Li2BaSnO4 in I-42m
functional: MACE-MPA-0+D3(BJ) (machine-learned potential)
E_f: -2.24 eV/atom

Ru₂BaKO₆ in #47
functional: r2SCAN
remark: doubtful
E_f: -1.69 eV/atom

MoWC in #164
functional: r2SCAN
E_f: -0.05 eV/atom

InAl₃GaBAs₆ in #8
functional: PBEsol
E_f: -0.18 eV/atom

Al₂S₃ in #9
functional: PBEsol
E_f: -1.06 eV/atom
experiment: Al2S3 (P61): formation enthalpy -724 kJ/mol (single crystal, 298 K)

MgCd₂S₂Te in #44
functional: PBEsol
E_f: -0.73 eV/atom

CuRh₂Hf in #123
functional: LDA
E_f: -0.69 eV/atom

ordered CaSe₀.₅Te₀.₅ in #187
functional: PBEsol
E_f: -1.65 eV/atom

AlKS₂ in #40
functional: SevenNet-0 (machine-learned potential)
E_f: -1.28 eV/atom

Ga₃GdO₆ in #146
functional: PBEsol
E_f: -2.27 eV/atom

In₂Sr₃As₄ in #12
functional: PET-OMat-S (machine-learned potential)
E_f: -0.81 eV/atom

SnNaN in #186
functional: r2SCAN+rVV10
E_f: -0.26 eV/atom